[PBEsol] Mg4ZnO5 (space group C2/m), Cu substituting for Mg (site 2 of 2), 1 in 20: cell parameter a = 9.891 Å, unit-cell parameter b = 2.978 Å, unit cell dimension c = 7.316 Å, mean dopant–neighbour distance over the 6 closest atoms = 2.126 Å, relative change in volume per atom = 0.050 %
[SevenNet-l3i5 (machine-learned potential)] HfSn2GeO8 (space group P-1): mean atomic volume = 11.9 Å³ per atom
[PBE+D3(BJ)] ordered Hf0.25Ti0.5Zr0.25S2 (space group P2/m), point defect As_S (next to 2 Hf and 1 Ti), 12.5% As doping: calculated HOMO-LUMO gap = 0.000 eV
[PET-OMat-S (machine-learned potential)] ordered Hf0.5Ti0.5SeTe (space group P2/m) (remark: doubtful: it includes the strain energy of another functional's geometry): formation energy per atom = -0.95 eV/atom
[rigid-ion Morse (force field)] ZnSiO3 (space group C2/m) (remark: doubtful: it relaxed to a cell whose proportions differ from the given one's by over 8%; without LO-TO splitting): maximum zone-center phonon frequency (no LO-TO splitting) = 966 1/cm
[MACE-MPA-0 (machine-learned potential)] CuAgTi3TeP6O24 (space group R3): formation energy per atom = -2.33 eV/atom
[optB88-vdW] 2H-TaS2 (space group P63/mmc), sheet, 2 layers: density of electronic states g(E) within roughly 0.2 eV on either side of the Fermi level = 0.762 states/eV per atom
[PET-MAD-S 1.6 (machine-learned potential)] Sn2SiGe3 (space group Cmc2_1): mean atomic volume = 26.1 Å³ per atom